DFT results

hexagonal Hf₂SbAs [#194] by r2SCAN -> stiffness matrix element C11 173 GPa, stiffness matrix element C12 84.5 GPa, stiffness matrix element C13 96.5 GPa, stiffness matrix element C33 195 GPa, stiffness matrix element C44 113 GPa
ZnZr6N4 [Cmcm] by r2SCAN -> stiffness matrix element C11 334 GPa, stiffness matrix element C12 138 GPa, stiffness matrix element C13 117 GPa, stiffness matrix element C22 325 GPa, stiffness matrix element C23 127 GPa, stiffness matrix element C33 325 GPa
rhombohedral hydrogen silsesquioxane [#148] by r2SCAN+rVV10 -> stiffness matrix element C11 23.5 GPa, stiffness matrix element C12 7.6 GPa, stiffness matrix element C13 9.4 GPa, stiffness matrix element C33 21.8 GPa, stiffness matrix element C44 12.1 GPa, stiffness matrix element C14 5.6 GPa
CuTa2O6 [P-1] by r2SCAN -> stiffness matrix element C44 72.2 GPa, stiffness matrix element C55 52.5 GPa, stiffness matrix element C66 53.7 GPa, stiffness matrix element C14 9.3 GPa, stiffness matrix element C15 38.5 GPa, stiffness matrix element C16 13.9 GPa
tetragonal Hf₃TiZn₄ [#123] by r2SCAN -> stiffness matrix element C11 157 GPa, stiffness matrix element C12 102 GPa, stiffness matrix element C13 106 GPa, stiffness matrix element C33 160 GPa, stiffness matrix element C44 91.4 GPa, stiffness matrix element C66 94.8 GPa
tetragonal Cu₅ZnIn₂ [#123] by r2SCAN -> stiffness matrix element C11 189 GPa, stiffness matrix element C12 57.4 GPa, stiffness matrix element C13 120 GPa, stiffness matrix element C33 127 GPa, stiffness matrix element C44 64.5 GPa, stiffness matrix element C66 5.4 GPa
monoclinic potassium dinitramide [#14] by r2SCAN -> stiffness matrix element C44 6.6 GPa, stiffness matrix element C55 6.5 GPa, stiffness matrix element C66 13.9 GPa, stiffness matrix element C15 2.9 GPa, stiffness matrix element C25 -1.6 GPa, stiffness matrix element C35 2.9 GPa
orthorhombic Bi₂CuSbS₅ [#36] by r2SCAN -> stiffness matrix element C11 108 GPa, stiffness matrix element C12 20.9 GPa, stiffness matrix element C13 27.2 GPa, stiffness matrix element C22 35.4 GPa, stiffness matrix element C23 19.7 GPa, stiffness matrix element C33 54.7 GPa
hexagonal CaPd₂Zn₃ [#191] by r2SCAN -> stiffness matrix element C11 134 GPa, stiffness matrix element C12 58.0 GPa, stiffness matrix element C13 80.7 GPa, stiffness matrix element C33 195 GPa, stiffness matrix element C44 42.7 GPa
GdCu2Ge2 [I4/mmm] by r2SCAN -> stiffness matrix element C11 193 GPa, stiffness matrix element C12 53.6 GPa, stiffness matrix element C13 77.0 GPa, stiffness matrix element C33 184 GPa, stiffness matrix element C44 68.7 GPa, stiffness matrix element C66 52.0 GPa
orthorhombic CaMgPtGa [#38] by r2SCAN -> stiffness matrix element C44 31.5 GPa, stiffness matrix element C55 23.5 GPa, stiffness matrix element C66 56.3 GPa
monoclinic Mn₂CrSe₃S [#8] by r2SCAN -> stiffness matrix element C11 94.3 GPa, stiffness matrix element C12 39.7 GPa, stiffness matrix element C13 36.0 GPa, stiffness matrix element C22 104 GPa, stiffness matrix element C23 38.2 GPa, stiffness matrix element C33 101 GPa
orthorhombic Mg₃Ga₅ [#63] by r2SCAN -> stiffness matrix element C44 31.6 GPa, stiffness matrix element C55 22.7 GPa, stiffness matrix element C66 16.7 GPa
orthorhombic Cu₂ZnAl₂ [#59] by r2SCAN -> stiffness matrix element C44 78.7 GPa, stiffness matrix element C55 82.9 GPa, stiffness matrix element C66 36.2 GPa
Mn2FeGaO6 [P1] by r2SCAN+U -> stiffness matrix element C45 -1.0 GPa, stiffness matrix element C46 -8.6 GPa, stiffness matrix element C56 9.7 GPa
orthorhombic V₆WRu [#38] by r2SCAN -> stiffness matrix element C44 42.1 GPa, stiffness matrix element C55 89.8 GPa, stiffness matrix element C66 32.8 GPa